DFT results

Formula, Space group, Case, Theory, Remark, Result
reaction Ru(C2H5)Cp(CO)2(g) + 7 O2(g) → Ru(s) + 7 CO2(g) + 2 CO(g) + 5 H2(g), -, -, rev-vdW-DF2, "this method missed its lab check, putting depositions too far uphill", "ΔE_elec of reaction -25.77 eV; free energy change of the reaction at 200 °C, 1 bar of each gas -29.97 eV; free energy change of the reaction at 300 °C, 1 bar of each gas -30.68 eV; free energy change of the reaction at 400 °C, 1 bar of each gas -31.40 eV"
symmetric Σ5 [001] tilt grain boundary on the (310) plane of CsCl-type RuAl containing Mn in place of Ru, -, areal solute density 3.55 atoms/nm², PBEsol, -, Mn impurity moment 3.35 μB
4H-SiC, P63mc, "N on C's site next to a vacancy of Si, 4H polytype, charge -1, spin 1, on the hexagonal site of C and the quasi-cubic site of Si, about Cs symmetry, nucleus: Si with 4 C at 1.84 to 1.90 Å, 1.84 Å from the atom with the most spin, mean of 2 alike", r²SCAN on HSE06 geometries, -, Voronoi spin population of the atom 0.013 electrons
amidinate adlayer of MeC(NMe)2 on CoSi(100) terminated by both Co and Si, -, "1.17 nm² cell, Me-amd: N,N'-dimethylacetamidinate", RPBE//rev-vdW-DF2, not checked against measurements, "Ē_f per adsorbate (θ = 0.9 nm⁻², zero of energy: CH4(g), NH3(g), H2(g)) 4.35 eV; Ē_f per adsorbate (θ = 1.7 nm⁻², zero of energy: CH4(g), NH3(g), H2(g)) 4.48 eV; Ē_f per adsorbate (θ = 2.6 nm⁻², zero of energy: CH4(g), NH3(g), H2(g)) 4.61 eV; Ē_f per adsorbate (θ = 3.4 nm⁻², zero of energy: CH4(g), NH3(g), H2(g)) 5.28 eV"
a-SiO2 with an OH site density of 4.1 sites/nm², -, "reaction O-H* + Ru(acac)3 → O-Ru(acac)2* + Hacac (Ru(acac)3 = tris(acetylacetonato)ruthenium) at a full inhibitor layer of bis(dimethylamino)dimethylsilane (bound by SiMe2(NMe2)2 + H* → SiC4H12N* + C2H7N; 2.1 per nm²), 1.45 nm² supercell", r²SCAN+rVV10, one patch of a glass that a learned potential made; the slab has a lower form, transition-state Bader charge of the reacting H atom 0.67 e; transition-state Bader charge of the reacting Ru atom 1.71 e
dissociative electron capture by gaseous PHF2 to give PF2 + H⁻, -, -, CCSD(T)//ωB97X-D3(BJ), not checked against measurements, thermochemical onset at 0 K 2.46 eV
gaseous Ti(GeH3)Cl3, -, name: trichloro(germyl)titanium, ωB97M-V without VV10//ωB97X-D3(BJ), -, net dipole moment 0.24 D
amorphous In-Ga-Zn oxide (In:Ga:Zn = 4:1:1), -, "O atom (bonded to 3 In; 3.14 Å from the defect) at interstitial H (charge -1; as H on metal; nearest metals Zn at 1.6 Å, In at 1.8 Å, In at 3.0 Å, Ga at 3.2 Å and In at 3.2 Å)", LAK on r²SCAN geometries, such values missed their lab check; a learned potential made the glass; usually not the lowest form at this charge, electric quadrupole coupling constant C_Q of the O-17 nucleus 4.05 MHz
an N dangling bond (backed by two Ga and one Al) near the interface of Si3N4 on the polar faces of Al0.25Ga0.75N, -, "1.0 Å into the Al0.25Ga0.75N from interface 2, the N face, (000-1), of Al0.25Ga0.75N against Si3N4, total charge 0, reaction: N-H + H′2 → N-H′ + HH′", HSE06, "one path at one site in one model; an end point may not be fully relaxed; more than one step, with one saddle converged; not checked against measurements", energy barrier from the initial state to the transition state 1.56 eV
gas-phase dissociative ionization e⁻ + SiHMe2Cl → SiHMe2 + Cl⁺ + 2 e⁻, -, -, CCSD(T)//ωB97X-D3(BJ), not checked against measurements, thermochemical onset at 0 K 17.82 eV
theta-aluminum oxide, C2/m, "aluminum monovacancy (V_Al), charge -1, spin 1, on the Al site with 4 O at a mean 1.77 Å, about C2h symmetry, nucleus: Al with 4 O at 1.74 to 1.81 Å, 3.36 Å from the atom with the most spin, mean of 4 alike", DD-PBE0 on HSE06 geometries, the isotropic part lacks core polarization, a_iso(²⁷Al) -0.22 MHz; axial part b of the aluminum-27 hyperfine interaction (A∥ = A_iso + 2b) 0.22 MHz
wurtzite-type AlN with magnesium substituted on 25% and tin on 25% of the cation sites, -, "fully relaxed, single Al24Mg12Sn12N48 SQS, single domain", HSE06, the same calculation in r2SCAN+rVV10 missed its lab check, "d33 7.8 pm/V; d31 -3.3 pm/V; d15 -4.4 pm/V; d33,f piezo coefficient of a clamped thin film (c-axis direction) 5.59 pm/V"
Zr–O bond cleavage in Zr(OH)2F-OZr(OH)3 (a cluster model of ZrO2) by F⁻ in aqueous solution, -, "with 3 extra explicit water molecules and 1 M etchant, route where the new group first attaches to the metal", ωB97M-V/SMD//B3LYP-D4, "this method missed its lab check; the change with temperature is unreliable; the metal has fewer neighbors than in many solids, so may react far more easily than its film; the metal may hold too few waters; ωB97M-V's barriers on metals are below measured ones; forms with a further bridge, which can be much lower, were left out", Gibbs free energy barrier at 80 °C (largest rise from the reactants or any preceding minimum) 57.5 kJ mol⁻¹; base-10 logarithm of the per-bond Eyring rate in s⁻¹ at 80 °C and an etchant concentration of 1 mol L⁻¹ 4.4
asymmetric Σ3 (441)/(225) [1-10] tilt boundary in diamond-cubic silicon, -, -, HSE06, not checked against measurements, grain boundary energy 0.506 J m-2
third transition state in the aqueous cleavage of the Si-N bond of Si(NHSiH3)3-NH2 (a cluster model of silicon nitride) by HO2⁻ (keeping its O-O bond), -, "3 further explicit waters, etchant at 1 mol/L, associative path; at this point: Si-O forms", ωB97M-V/SMD//B3LYP-D4, -, "Si-N Wiberg bond order (bond to the leaving group) 0.40; IAO charge on the central Si atom 1.69 e; IAO charge on the leaving N -0.74 e; WBI(Si–O, forming) 0.14"
S at the Σ5 (210)[001] symmetric tilt grain boundary in bcc Mo, -, one solute atom per 0.89 nm², RPBE, the same calculation in r2SCAN missed its lab check, "lowest segregation energy, referenced to a substitutional site in bulk Mo (negative values favour segregation) -2.40 eV"
"pyridine adsorbed on fluorinated monoclinic HfO2(001), with 7.6 bridging F per nm²", -, "coverage 0.95 per nm², intact", ωB97M-V//r²SCAN+rVV10, "not checked against measurements; one of several forms of this termination; the surface is metastable, as it has a lower form", E_ads (negative for stable adsorption) -1.66 eV
gas-phase dissociative electron attachment e⁻ + HfCl2(NEt2) → HfCl(NEt2) + Cl⁻, -, -, ωB97M-V//ωB97X-D3(BJ), not checked against measurements; the spin-orbit correction may lower a closed shell slightly too much, thermochemical onset at 0 K 1.56 eV
Al(CH3)2BrCl adsorbed on the (110) facet of Al3Ti with Al as the terminating layer, -, -, RPBE//rev-vdW-DF2, the same calculation in rev-vdW-DF2 missed its lab check, formation energy w.r.t. Al(s) + HBr(g) + CH4(g) + HCl(g) + H2(g) -1.43 eV
M-phase (P21/c) Hf0.5Zr0.5O2 (-111) film with 5 layers of metal ions and vacuum on both sides, -, "Hf planes alternating with Zr planes, each surface with 4 excess O bound as peroxo species per 44 Å² cell", r²SCAN+rVV10, not checked against measurements, "effective CN in cation plane 1, counted from the surface of higher vacuum energy 7.5; effective CN in cation plane 2, counted from the surface of higher vacuum energy 6.8; effective CN in cation plane 3, counted from the surface of higher vacuum energy 6.8; effective CN in cation plane 4, counted from the surface of higher vacuum energy 6.8; effective CN in cation plane 5, counted from the surface of higher vacuum energy 7.5"
antimony–barium neutral-atom pair in isolation, -, "lowest state found, referenced to the free atoms", scalar-relativistic Hartree-Fock, not checked against measurements, pair interaction energy at an interatomic distance of 0.35 Å 10160.9 eV; pair interaction energy at an interatomic distance of 0.4 Å 7113.0 eV; pair interaction energy at an interatomic distance of 0.45 Å 5105.5 eV; pair interaction energy at an interatomic distance of 0.5 Å 3761.5 eV; pair interaction energy at an interatomic distance of 0.6 Å 2092.6 eV; pair interaction energy at an interatomic distance of 0.7 Å 1260.9 eV
amorphous In2O3, -, "O atom (bonded to 3 In; 2.75 Å from the defect) at interstitial H (charge +1; as a hydroxyl; nearest metals In at 2.7 Å, In at 2.7 Å, In at 2.7 Å, In at 2.8 Å and In at 2.9 Å)", r²SCAN, "not checked against measurements; a learned potential made the glass; without the cell's charged background, about 0.2 eV higher per unit of positive charge; with the core hole its sign may differ", "initial-state ΔBE(O 1s) vs. the O mean in the defect-free film 0.03 eV; ΔE_B(O 1s, initial state) with respect to the same site in the defect-free cell 0.06 eV"
"In-Ga-Zn oxide (amorphous, 5:1:3 metal atomic ratio)", -, "Zn atom (bonded to 5 O; 3.55 Å from the defect) at an O vacancy holding one H (charge -1; as H on metal; the missing O was bonded to 3 In and 1 Zn; nearest metals In at 1.9 Å, Zn at 2.3 Å, In at 2.3 Å, In at 2.5 Å and In at 3.7 Å)", LAK on r²SCAN geometries, "such values missed their lab check; a learned potential made the glass; it may ionize in a larger cell; metals trap two of the electrons, and in HSE06 such forms are almost never as stable as charge +1", zinc-67 quadrupolar coupling C_Q 12.1 MHz
the gas-phase dissociation Si2HCl5 → SiHCl2SiCl2 + Cl, -, parent molecule: pentachlorodisilane, PBE0-D3(BJ)//ωB97X-D3(BJ), not checked against measurements, BDE(0 K) 4.48 eV